First-principles data

Cs4Na2Li2TeSe3 (space group Fmm2)
functional: B3LYP
calculated E_gap: 3.7 eV

Hf3PdNi2Al3 (space group P-62m), (10-10) surface, 18.0 Å film
functional: DFT-r2SCAN
calculated E_gap: 0.0 eV

ZrPtGa2(001) slab (space group Pnma, orthorhombic), 14.8 Å film
functional: HSE12
calculated E_gap: 0.0 eV

Y6AlSb2 (space group P-62m, hexagonal)
functional: HSEsol
calculated E_gap: 0.0 eV

PbGeI4 (space group C2/m, monoclinic)
functional: DFT-HSE06
calculated E_gap: 2.7 eV

AuCuSn3(010) slab (space group P-1, triclinic), 13.8 Å film
functional: DFT-HSE06
calculated E_gap: 0.0 eV

ordered ZrSe0.5Te1.5 (space group Pm, monoclinic), sheet, 1 layer
functional: HSE06+D3(BJ)
calculated E_gap: 0.0 eV

NaMoF6 (space group Fm-3m)
functional: SCAN+rVV10
calculated E_gap: 0.0 eV

MgBe3Ge4P8 (space group C2, monoclinic)
functional: GW (G₀W₀@r2SCAN)
calculated E_gap: 1.9 eV

Hf2V2C3 (space group C2/m), (001) surface, 10.0 Å film
functional: HISS
calculated E_gap: 0.0 eV

Pt2CuIn4 (space group R-3m), (11-20) surface, 10.7 Å film
functional: DFT-HSE06
calculated E_gap: 0.0 eV

CaNi2P4(010) slab (space group Fddd, orthorhombic), 9.2 Å film
functional: DFT-HSE06
calculated E_gap: 0.0 eV